DFT results

Si(111), with one H on each top Si atom, after adsorbing 1.7 H per nm² (1.15 nm² cell) was studied in r2SCAN+rVV10 (remark: a rebuilt layer, which a real surface needn't reach; from a provisional projection), where its baseline mean ICOHP per surviving Si–Si back bond, prior to modification, surface Si that goes on to bond 1 added H equals -5.54 eV and its average back-bond ICOHP to Si after surface modification (unbroken bonds, surface Si with 1 added H) equals -5.55 eV.